Simulation summary

* monoclinic WInO₄F in C2/m: r²SCAN mean In Bader volume 11.5 Å^3, mean W Bader volume 11.9 Å^3, mean O Bader volume 18.4 Å^3, mean F Bader volume 16.6 Å^3
* monoclinic zinc bis(trifluoromethanesulfonyl)imide (ZnC₄N₂S₄O₈F₁₂) in P2₁/c: r²SCAN+rVV10 K0 16 GPa